With r2SCAN+rVV10, we obtain for the Mn₂Pd₃(001) surface (space group I4/mmm, #139) (15.5 Å film) (remark: not the ground state) a net moment of 1.88 μB per atom. With BEEF-vdW, we obtain for Zr₂Rh₃Ni₃ (space group Pmmm, #47) a net moment of 0.15 μB per atom. Calculations on Co₂Cu₅ (space group I4/mmm, #139) with DFT (r2SCAN) yield a net moment of 0.52 μB per atom. Calculations on the SrFeB(100) surface (space group P4/nmm, #129) (3.7 Å film) with DFT-PBEsol (remark: doubtful) yield a net moment of 0.07 μB per atom.